First-principles data

compound; system; theory; remark; result
amorphous 1:2:1 indium-gallium-zinc oxide; In atom (bonded to 6 O at 2.08 to 2.44 Å), defect-free, quenched sample 2; LAK on r2SCAN geometries; "such values missed their lab check, which had only other elements; a learned potential made the glass"; nuclear quadrupole interaction constant C_Q(¹¹⁵In) 173 MHz
clean Ir(111) surface; O atom (bonded to H and C, and to Ir of the surface) of intact adsorbed MeOH, coverage 0.98 per nm²; RPBE ΔSCF on r2SCAN+rVV10 geometries; not checked against measurements; core-level O 1s binding-energy shift (relative to O bonded to H and C in gaseous MeOH, after adding the adsorbate-free surface's work function) -0.80 eV